| Compound | Space group | Case | Method | Remark | Result |
|---|---|---|---|---|---|
| TiZr₃O₈ | Fmm2, No. 42 | F substituting for O (3-fold site), 1 in 16 | GGA-PBE | doubtful: it relaxed to a cell whose proportions differ from the given one's by over 8% | net spin moment of the cell 1 μB; largest spin moment on one atom 0.432 μB |
| GaSc₅N₆ | C2/m, No. 12 | - | GGA-PBE | - | volume 11.3 Å³/atom |